Computed values

At the vdW-DF2 level, Ru(EtCp)2 adsorbed on bare Ti(0001) (coverage 0.84 × 10¹⁴ cm⁻², molecular state) (remark: the same calculation in r2SCAN+rVV10 missed its lab check; partly dissociated, with a bond stretched by over 18%; at best metastable, as a reacted form is lower in r2SCAN+rVV10) shows an E_ads (negative for stable adsorption) of -2.22 eV.

At the HSE06-D3//r2SCAN+rVV10 level, CN on α-cristobalite SiO2(101) with 4.9 single silanols per nm² (coverage 0.61 × 10¹⁴ cm⁻², molecular state) (remark: the same calculation in r2SCAN+rVV10 missed its lab check; at best metastable, as a reacted form is lower in r2SCAN+rVV10) shows an E_ads (negative for stable adsorption) of -0.62 eV.

According to rev-vdW-DF2//r2SCAN+rVV10, the NO adsorption complex on Si0.5Ge0.5(100)-(2x1) at an hydrogen coverage of one atom per dimer atom (coverage 0.82 × 10¹⁴ cm⁻², molecular state) (remark: not checked against measurements; one random arrangement of the alloy; at best metastable, as a reacted form is lower in r2SCAN+rVV10) has an E_ads (negative for stable adsorption) of -0.24 eV.

According to r2SCAN+rVV10, SiMe3(OH) adsorbed on Ru(0001), with a quarter layer of O in hcp hollows (2×2) (coverage 0.99 × 10¹⁴ cm⁻², molecular state) (remark: not checked against measurements) has an E_ads (negative for stable adsorption) of -1.33 eV.

At the rev-vdW-DF2 level, HfCp2Me2 adsorbed on TiN(111), with a full layer of O in the places of the next N (coverage 1.08 per nm², intact) (remark: not checked against measurements; an idealized termination; a bond of the surface opens) shows an E_ads (negative for stable adsorption) of -0.61 eV.

At the RPA@PBEsol//r2SCAN+rVV10 level, SiCl4 adsorbed on bare InP(110) (coverage 0.68 per nm², intact) (remark: not checked against measurements; at best metastable, as a reacted form is lower in r2SCAN+rVV10) shows an E_ads (negative for stable adsorption) of -0.41 eV.

According to r2SCAN+rVV10, SiH2(NHtBu)2 adsorbed on bare monoclinic ZrO2(-111) (coverage 0.75 × 10¹⁴ cm⁻², molecular state) (remark: not checked against measurements) has an E_ads (negative for stable adsorption) of -2.35 eV.

At the rev-vdW-DF2//r2SCAN+rVV10 level, CoCp2 adsorbed on 4H-SiC(0001), with one OH on each top Si atom (coverage 1.02 × 10¹⁴ cm⁻², molecular state) (remark: not checked against measurements; the gap nearly closes, so it's sensitive to the cell and method; an idealized termination) shows an E_ads (negative for stable adsorption) of -0.47 eV.

At the r2SCAN+rVV10 level, acetone adsorbed on bare Cu(111) (coverage 1.14 × 10¹⁴ cm⁻², molecular state) (remark: this method missed its lab check) shows an E_ads (negative for stable adsorption) of -0.62 eV.

According to RPBE//rev-vdW-DF2, Mo(N(CH3)2)4 adsorbed on Mo(110) precovered with 14.3 Si per nm² (lateral cell area: 1.75 nm²) (remark: the same calculation in rev-vdW-DF2 missed its lab check on clean surfaces; includes a transfer of charge that depends on the cell, and is probably overstated) has an adsorption energy (negative values indicate binding) of -0.17 eV.

At the rev-vdW-DF2//r2SCAN+rVV10 level, MoCl5 on hydroxylated m-HfO2 (-111) with 2.3 on-top OH, 2.3 bridging OH and 2.3 co-adsorbed H2O molecules per nm² (coverage 0.76 × 10¹⁴ cm⁻², molecular state) (remark: not checked against measurements; partly dissociated, with a bond stretched by over 18%; a bond of the surface opens) shows an E_ads (negative for stable adsorption) of -2.64 eV.

At the RPBE//rev-vdW-DF2 level, SiH3OC(CF3)(CHC(CF3)(O)) adsorbed on the Ir(111) surface (remark: the same calculation in rev-vdW-DF2 missed its lab check; some starts fell apart, so it may be short-lived) shows an adsorption energy (negative values indicate binding) of 0.12 eV and an E_f vs. H2O(g), CH4(g), SiH4(g), HF(g) and H2(g) of 11.44 eV.

At the rev-vdW-DF2 level, TiCl4 adsorbed on bare Al(111) (coverage 0.91 per nm², intact) (remark: the same calculation in r2SCAN+rVV10 missed its lab check) shows an E_ads (negative for stable adsorption) of -1.24 eV.

At the r2SCAN+rVV10//rev-vdW-DF2 level, H2(ads) on TiSi2(111) (C54 phase, Si termination) with a precoverage of 8.8 Si/nm² (lateral cell area: 1.36 nm²) (remark: the same calculation in rev-vdW-DF2 missed its lab check on clean surfaces) shows an adsorption energy (negative values indicate binding) of -0.04 eV and an adsorption energy penalty vs. the clean surface (positive = weaker binding) of 0.00 eV.

At the r2SCAN+rVV10 level, RuCp2 adsorbed on AlN(0001), with NH2 on three in four of the top Al atoms and NH3 on the rest (coverage 1.00 per nm², intact) (remark: not checked against measurements; the slab has an unscreened polarization field) shows an E_ads (negative for stable adsorption) of -0.52 eV.

At the HSE06-D3//r2SCAN+rVV10 level, SiCl4 adsorbed on Si(111), with one Cl on each top Si atom (coverage 0.87 per nm², intact) (remark: not checked against measurements) shows an E_ads (negative for stable adsorption) of -0.37 eV.

According to rev-vdW-DF2, O atom adsorbed on the clean Ag(111) surface (surface coverage 0.87 /nm²) (remark: the same calculation in r2SCAN+rVV10 missed its lab check) has an E_ads (negative for stable adsorption) of -3.65 eV and an E(adsorbate/surface) − E(surface) − ½E(O2) of -0.56 eV.

At the r2SCAN+rVV10//rev-vdW-DF2 level, CoCp2 adsorbed on Al/Co-terminated CoAl(110) (remark: the same calculation in rev-vdW-DF2 missed its lab check; the program warned about an electronic state; the slab's lower magnetic state isn't used) shows an adsorption energy (negative values indicate binding) of -1.47 eV and a formation energy E_f with respect to solid cobalt and gaseous CH4 and H2 of 12.34 eV.

According to r2SCAN+rVV10//rev-vdW-DF2, N2H4 on Cl-precovered Rh(111) (6.0 Cl/nm²) (lateral cell area: 1.01 nm²) (remark: the same calculation in rev-vdW-DF2 missed its lab check on clean surfaces; the slab's lower magnetic state isn't used) has an adsorption energy (negative values indicate binding) of -2.03 eV and an adsorption energy penalty vs. the clean surface (positive = weaker binding) of -0.26 eV.

At the rev-vdW-DF2 level, atomic I adsorbed on Al-terminated θ-CuAl2(001) precovered with 8.2 Cl per nm² (lateral cell area: 1.46 nm²) (remark: this method missed its lab check on clean surfaces; the surface itself rearranges; the layer rearranges into a higher form than its reference, and a lower one may exist) shows an adsorption energy (negative values indicate binding) of -2.16 eV and an adsorption energy penalty vs. the clean surface (positive = weaker binding) of 0.68 eV.

At the RPBE-D3//r2SCAN+rVV10 level, NH3 adsorbed on single-layer MoSe2 without a substrate (coverage 0.66 × 10¹⁴ cm⁻², molecular state) (remark: not checked against measurements) shows an E_ads (negative for stable adsorption) of -0.16 eV.

According to RPBE-D3//r2SCAN+rVV10, Si(nPr)(OMe)3 adsorbed on β-Si3N4(0001) with 6.0 NH2 and 6.0 NH per nm² (coverage 0.67 per nm², intact) (remark: not checked against measurements) has an E_ads (negative for stable adsorption) of -0.77 eV.

According to vdW-DF2, MeCHO adsorbed on bare RuO2(110) (coverage 0.85 × 10¹⁴ cm⁻², molecular state) (remark: the same calculation in r2SCAN+rVV10 missed its lab check) has an E_ads (negative for stable adsorption) of -1.00 eV.

According to ωB97M-V//r2SCAN+rVV10, acetic acid adsorbed on amorphous Al2O3 with 7.2 OH per nm² (coverage 0.90 × 10¹⁴ cm⁻², molecular state) (remark: not checked against measurements; one small patch, and a learned potential made the glass; the surface is metastable, as it has a lower form) has an E_ads (negative for stable adsorption) of -1.34 eV.

According to RPBE-D3//r2SCAN+rVV10, an adsorbed Cl atom on Ge(100)-2×1 with each dimer capped by one OH and one H and all OH groups along one side of the row (surface coverage 0.78 /nm²) (remark: not checked against measurements; a self-trapped state could be lower; the gap nearly closes, so it's sensitive to the cell and method) has an E_ads (negative for stable adsorption) of -2.11 eV and an E(adsorbate/surface) − E(surface) − ½E(Cl2) of -0.82 eV.

At the r2SCAN+rVV10 level, AlMe2Cl adsorbed on bare cubic TaN(100), distorted (coverage 0.65 × 10¹⁴ cm⁻², molecular state) (remark: this method missed its lab check; the thin slab distorts; counts from the monomer, though the vapour can be largely dimers; the surface is metastable, as it has a lower form) shows an E_ads (negative for stable adsorption) of -2.80 eV.

At the r2SCAN+rVV10//rev-vdW-DF2 level, AlH2F(ads) on Al3Ta(110) with Al termination (remark: the same calculation in rev-vdW-DF2 missed its lab check) shows an adsorption energy (negative values indicate binding) of -2.33 eV and a formation energy E_f with respect to solid aluminum and gaseous HF and H2 of -2.65 eV.

According to RPBE, adsorption structure of NH2 on bare, non-hydroxylated β-Mo2N(001) (coverage 0.69 × 10¹⁴ cm⁻², molecular state) (remark: the same calculation in r2SCAN+rVV10 missed its lab check; the surface is metastable, as it has a lower form) has an E_ads (negative for stable adsorption) of -2.90 eV.

At the r2SCAN+rVV10 level, SiH2(NMe2)2 adsorbed on bare W(110) (coverage 0.88 × 10¹⁴ cm⁻², molecular state) (remark: this method missed its lab check) shows an E_ads (negative for stable adsorption) of -3.97 eV.

At the RPBE//rev-vdW-DF2 level, MoOBr(ads) on Mo3Si(110) with Si termination (remark: the same calculation in rev-vdW-DF2 missed its lab check) shows an adsorption energy (negative values indicate binding) of -3.97 eV and a formation energy relative to Mo(s), HBr(g), H2O(g) and H2(g) of -1.30 eV.

At the r2SCAN+rVV10 level, EtSH adsorbed on hydroxylated wurtzite ZnO(0001), with 5.6 bridging OH per nm² (coverage 0.92 per nm², intact) (remark: not checked against measurements; the slab has an unscreened polarization field; at best metastable, as a reacted form is lower in r2SCAN+rVV10; a bond of the surface opens) shows an E_ads (negative for stable adsorption) of -0.70 eV.